Calculated properties

Within DFT-r2SCAN, amorphous Ni44Pt31P25 (remark: a learned potential made the glass) is found to have a specific heat capacity in the harmonic approximation at 100 K of 0.156 kJ/(kg K), a specific heat capacity in the harmonic approximation at 150 K of 0.198 kJ/(kg K), a specific heat capacity in the harmonic approximation at 200 K of 0.221 kJ/(kg K), a specific heat capacity in the harmonic approximation at 250 K of 0.235 kJ/(kg K), a specific heat capacity in the harmonic approximation at 300 K of 0.243 kJ/(kg K) and a specific heat capacity in the harmonic approximation at 400 K of 0.252 kJ/(kg K).